Computed values

Compound & Symmetry & System & Method & Adsorption energy of Cl by RPBE [eV] & Adsorption energy of OH by RPBE [eV] & Adsorption energy of Cl less that of OH by RPBE [eV] \\
\hline
ZnAl & P6_3/mmc, hexagonal & (0001) surface & RPBE & -0.56 & 0.17 & -0.73 \\